Computed values

Calculations on ZrNbSi2Bi2 [P4mm] with PBEsol yield a lowest optical phonon at the zone centre (negative if imaginary) of 87.97 cm⁻¹.
Calculations on C10H6Br2CuI4N2 [P-1] with TASK yield a largest spin moment on one atom of 0.509 μB.
Calculations on P2AsSe2 [C2/m] with r2SCAN+D3(BJ) yield a mean distance from the P site to its first shell of neighbours of 2.475 Å.
With TM, we obtain for MgHg5S2Te4 [P3m1] a calculated band gap of 0.00 eV.
Calculations on CaTlO3 [Pm-3m] with SCAN yield a calculated band gap of 0.00 eV.
Calculations on Ba2TiNbO6 [P4/mmm] with WC (remark: doubtful: it includes the strain energy of another functional's geometry) yield a formation energy of -3.09 eV per atom.
Calculations on Ba2SrBr6 [P-62m] with vdW-DF3-opt2 yield a hole mass (harmonic mean over directions) of 0.962 m_e, a shear modulus (Hill average) of 15.64 GPa, a Young's modulus (Hill average) of 40.69 GPa, an elastic constant C11 of 55.32 GPa and an elastic constant C12 of 27.65 GPa.
With PBEsol, we obtain for SrCuSn [P63/mmc] a formation energy of -0.40 eV per atom.
Calculations on C3H6N10O3 [P1] (at 2 GPa) with HSE06+D3(BJ) yield a calculated smallest direct gap of 2.530 eV and a hole mass (harmonic mean over directions) of 1.681 m_e.
Calculations on Mg2MnBr6 [R-3] with rev-vdW-DF2 yield a largest spin moment on one atom of 4.390 μB.
Calculations on Au2InSn [Pm] (Pm atomic arrangement with 100% mixed pairs) with PBEsol (remark: doubtful) yield an energy relative to the R3m order of 12.10 meV/atom.
With OFR2, we obtain for BaFeSbO6 [P312] (collinear AFM, moments changing sign from one (0001) plane to the next) a magnetic moment of 0.00 μB per atom.